DFT results

When substitutional In neighboring Cr in an interstitial position (In$_\text{Si}$–Cr$_\text{i}$) in diamond cubic Si in Fd-3m (charge 0, spin 5/2, about C3v symmetry, nucleus: Si with 4 Si at 2.32 to 2.42 Å and 1 Cr at 2.50 Å, 2.5 Å from the atom with the most spin, mean of 3 alike) is calculated with r2SCAN on HSE06 geometries (remark: the isotropic part lacks core polarization), the ²⁹Si Fermi contact term is 7.81 MHz and the anisotropic part b of the silicon-29 hyperfine interaction (where A∥ = a + 2b) is 0.82 MHz.
We ran DD-PBE0 on HSE06 geometries on N substituting for C neighboring Si on the C site (N$_\text{C}$–Si$_\text{C}$) in 4H-SiC (4H polytype, charge 0, spin 1/2, on the hexagonal site of C and the quasi-cubic site of C, about Cs symmetry, nucleus: Si with 4 C at 1.88 Å, 4.92 Å from the atom with the most spin) (remark: this charge is never the stable one; the isotropic part lacks core polarization) and found that its ²⁹Si Fermi contact term is -37.2 MHz and its anisotropic part b of the silicon-29 hyperfine interaction (where A∥ = a + 2b) is -0.02 MHz.